Calculated properties

crystal; case; method; remark; common logarithm of the reaction probability per surface collision from the gas phase at 300 °C, layer blocking not included
the reaction MoF6* → MoF5* + F* on Mo(321) precovered with 10.8 F per nm²; 1.11 nm² cell; harmonic transition-state theory on r2SCAN+rVV10//rev-vdW-DF2; "the same calculation in rev-vdW-DF2 missed its lab check on clean surfaces' barriers; any barrier to entering the layer is left out; may be too fast, as any rise to the separated fragments isn't counted"; 0.0